* GaF3 [R-3c], F vacancy: r2SCAN with HSE06 band edges transition level ε(+1/-1) measured from the VBM 6.05 eV, transition level ε(+1/-1) measured down from the CBM 1.70 eV
* triclinic Pd$_3$As$_2$O$_8$ [P-1, no. 2], (001)-oriented surface, O termination above PdO: DFT-r2SCAN surface energy σ 0.67 J/m2
* monoclinic La$_4$GeBiTe$_2$ [P2/m, no. 10], (001)-oriented surface, a half layer of BiTe termination above 2 La: r2SCAN+rVV10 vacuum work function 4.54 eV
* zinc-blende AlAs, $\mathrm{Zr_{i}}$ migration, singly positive, unpaired electrons: 3: DFT-r2SCAN (remark: If the spin changes on the way, to 1 unpaired electrons, the barrier in r2SCAN could be as low as 1.82 eV) energy barrier for three-dimensional migration 2.31 eV
* monoclinic V$_2$CaO$_6$ [C2/m, no. 12], $\mathrm{H_{i}}$, at the chemical potential limit most favorable to the defect: r2SCAN with HSE06 band edges formation energy (charge +1, Fermi level at VBM) -2.55 eV, formation energy (charge 0, Fermi level at VBM) 0.42 eV
* triclinic NbS$_2$F$_2$ [P-1, no. 2], (2-12)-oriented surface, 2 F (out of SF$_2$) termination above S (out of Nb$_2$S$_2$), SF$_2$, Nb$_2$S (out of Nb$_2$S$_2$), S (out of SF$_2$) and SF$_2$: r2SCAN+rVV10 surface energy σ 0.33 J/m2
* tetragonal SiS2 [I-42d], (110) surface, ending in S over Si: DFT-r2SCAN surface energy σ 0.67 J/m2
* rhombohedral Sr$_6$ScAlB$_6$O$_{18}$ [R-3, no. 148], $\mathrm{Si_{B}}$, at the chemical potential limit most favorable to the defect: r2SCAN with HSE06 band edges (remark: further charges may be stable) formation energy (charge +1, Fermi level at VBM) -2.70 eV
* rhombohedral Fe$_3$V$_2$Ge$_2$ [R3m, no. 160], (01-12)-oriented surface, Fe termination above 2 Ge, from the bulk band edges: DFT-r2SCAN electron affinity χ 4.14 eV
* orthorhombic Ni$_2$BaGe [Pmmn, no. 59], (001)-oriented surface, Ba termination above Ni$_2$Ge: DFT-r2SCAN surface energy σ 0.54 J/m2
* cubic MgO [Fm-3m, no. 225], $\mathrm{Mn_{Mg}}$, at the chemical potential limit most favorable to the defect: r2SCAN with HSE06 band edges formation energy (charge +2, Fermi level at VBM) -4.90 eV, formation energy (charge +1, Fermi level at VBM) -2.76 eV, formation energy (charge 0, Fermi level at VBM) 0.20 eV, formation energy (charge -1, Fermi level at VBM) 7.38 eV
* SrMgB2O5 [P21/c], Si on B's site, site 4e at 0.36 0.63 0.12, in the growth that favours it most: r2SCAN with HSE06 band edges formation energy (charge +1, Fermi level at VBM) -2.44 eV, formation energy (charge 0, Fermi level at VBM) 2.42 eV, formation energy (charge -1, Fermi level at VBM) 6.59 eV